Calculated properties

Compound & Symmetry & Method & Heat of formation [eV atom⁻¹] \\
\hline
SrCuInS$_{3}$ & Cmcm, #63 & DFT-PBEsol & -1.0 \\
CoCuAl$_{2}$ & P4/mmm, #123 & PET-OMat-S (machine-learned potential) & -0.4 \\
Ca4TeSe3 & R-3m & r2SCAN+D3(BJ)-ATM+SOC & -2.2 \\
Sr$_{3}$Ca$_{3}$Pt$_{3}$AgAu$_{2}$ & C2, #5 & DFT-r2SCAN & -0.8 \\